We ran HSE on a Cd substitutional on Au (Cd_Au) (9-fold site) in SrAu4Zn6 (P-6m2) (25% Cd) and found that its DOS within ~0.4 eV of EF is 0.317 states/eV per atom.

When the (100) facet of SrRu2SiP (I4mm) (6.2 Å film) is calculated with HSEsol, the workfunction is 3.9 eV.

When In3AlO6 (P-6m2) is calculated with vdW-DF3-opt2, the theoretical band-gap energy is 1.2 eV.

When a S substitutional on C (S_C) (next to 6 W) in NbW2C3 (P-6m2) (1 in 12) is calculated with N12, the substitution energy E_sub is 0.0 eV.

When a Ru substitutional on Ti (Ru_Ti) in L12 TiRh3 (1 in 8) is calculated with HSE (remark: doubtful: it includes the strain energy of another functional's geometry), the substitution energy E_sub is 3.0 eV.

We ran r²SCAN on Zr3TiNi4In2Sb2 (C2) and found that its mixing energy relative to Ti2Ni2InSb and Zr2Ni2InSb in the I-42d structure is 11.63 meV per atom.

We ran GGA-PBEsol on S substituting for Cl in Sr2CN2ClBr (Cm) (1 in 6) and found that its total spin moment per cell is 1 Bohr magnetons.

We ran r2SCAN+rVV10 on a Cd substitutional on Pd (Cd_Pd) in BaCa3Pd (Pm-3m) (1 in 8) and found that its DOS within ~0.4 eV of EF is 0.869 states/eV per atom.

When a neutral Bi-on-Sc antisite (site 2 of 3) in Sc5BiTe4 (Immm) (30-atom cell, from the pure elements) is calculated with HSE (remark: doubtful: it includes the strain energy of another functional's geometry), the E_f is 2.5 eV.

We ran GGA-PBEsol on the (10-10) facet of VAu3 (P63/mmc) (9.9 Å film) (remark: not the ground state) and found that its workfunction is 5.1 eV.

We ran r²SCAN on the (111) surface of L12 MnPd3 (Pm-3m) (6.7 Å film) and found that its maximum local spin moment is 4.264 Bohr magnetons.

We ran GGA-PBEsol on a P substitutional on S (P_S) in CuAu-type copper indium disulfide (1 in 16) and found that its substitution energy E_sub is 1.2 eV.

When Ag4Al (I4/m) is calculated with DFT-LDA, the lowest ω_opt(Γ) (< 0 if imaginary) is 88.60 cm^-1.

When the (110) facet of Y2PdGa (Fm-3m) (12.4 Å film) is calculated with r2SCAN+D3(BJ)-ATM, the workfunction is 3.5 eV.

We ran MS1 on the (010) facet of ScAu5 (C2/m) (4.1 Å film) (remark: doubtful: it includes the strain energy of another functional's geometry) and found that its surface energy per unit area is 1.2 J/m^2.

We ran TASK on ZrTi2Mn (P4/mmm) and found that its theoretical band-gap energy is 0.0 eV.

We ran GGA-PBEsol on CaRhBi (Pnma) and found that its cell volume per atom is 23 A^3/atom.

We ran r2SCAN+D4 on a neutral H interstitial (H_i) in CaLa2Se4 (P2/m) (28-atom cell, from the pure elements) and found that its E_f is 1.3 eV.

We ran r²SCAN on the neutral Zr vacancy (V_Zr) (site 1 of 2) in Hf3Zr4N7 (R3) (28-atom cell) and found that its mean radial shift ⟨Δr⟩ of the defect's first neighbours (negative if inward) is 0.077 Å and its largest displacement of a host atom is 0.133 Å.

When Pd substituting for Ir in MgMoIr2 (P4/mmm) (1 in 16) is calculated with HSE, the DOS within ~0.4 eV of EF is 0.397 states/eV per atom.

We ran HISS on a sheet of GaSF (Pnnm) (2 layers) and found that its ionization energy is 9.9 eV.

When a neutral Cu interstitial (Cu_i) in BaInVF6 (P3m1) (27-atom cell) is calculated with B3LYP, the theoretical energy separation between the highest filled and lowest empty states is 0.471 eV, the total spin moment per cell is 7 Bohr magnetons and the maximum local spin moment is 1.910 Bohr magnetons.

We ran HSE on a Cl substitutional on I (Cl_I) in Tl6SI4 (P4/mnc) (1 in 16) and found that its theoretical largest eigenvalue gap in the neighborhood of the Fermi level is 2.255 eV and its theoretical energy separation between the highest filled and lowest empty states is 2.255 eV. Experiment gives undoped Tl6SI4 (P4/mnc) a band gap of 2.04 eV (direct).

When a Se substitutional on S (Se_S) in Sc3Te2S2 (P-1) (1 in 10) is calculated with HSEsol, the DOS within ~0.4 eV of EF is 0.258 states/eV per atom.

When a neutral H interstitial (H_i) in CrZrCN (R3m) (28-atom cell) is calculated with HSE (remark: not the ground state), the DOS within ~0.4 eV of EF is 0.053 states/eV per atom, the DOS spin polarization near EF is -66.57 %, the total spin moment per cell is 20 Bohr magnetons and the maximum local spin moment is 2.672 Bohr magnetons.

We ran r2SCAN+D3(BJ) on Fe substituting for Ta in TaMoS4 (R3m) (1 in 4) and found that its substitution energy E_sub is 2.2 eV.

We ran PET-OMAD-S (machine-learned potential) on the (110) facet of Y2AuAg3 (P4mm) (7.8 Å film) and found that its surface energy per unit area is 1.0 J/m^2.

When the neutral Te vacancy (V_Te) in RbAg3Te2 (P-3m1) (36-atom cell) is calculated with DD-RSH-CAM, the theoretical largest eigenvalue gap in the neighborhood of the Fermi level is 2.724 eV and the theoretical energy separation between the highest filled and lowest empty states is 2.724 eV.

When a neutral Ag-on-Hf antisite in HfPd2Ag (P4/mmm) (32-atom cell, from the pure elements) is calculated with GGA-PBEsol, the E_f is 1.5 eV.

When Al5NP4 (I-4) is calculated with GGA-PBEsol, the cell volume per atom is 18 A^3/atom.

When the (100) facet of YCo2Ge2 (I4/mmm) (7.8 Å film) is calculated with vdW-DF3-opt1 (remark: doubtful: it includes the strain energy of another functional's geometry), the surface energy per unit area is 2.0 J/m^2.

When Sr3Al2SnO9 (P-3m1) is calculated with DFT-LDA, the DOS within ~0.4 eV of EF is 0.588 states/eV per atom.